DFT results

| formula | symmetry | method | remark | enthalpy of formation [eV/atom] |
|---|---|---|---|---|
| Ti4TaMn | No. 12 | optPBE-vdW | doubtful: it includes the strain energy of another functional's geometry | -0.1 |
| Ta2NbW13 | No. 38 | PBEsol | - | -0.1 |
| GaAlS3 | No. 62 | r²SCAN | - | -1.1 |
| Hf2IrSi2 | Immm | PET-MAD-S 1.6 (machine-learned potential) | - | -1.0 |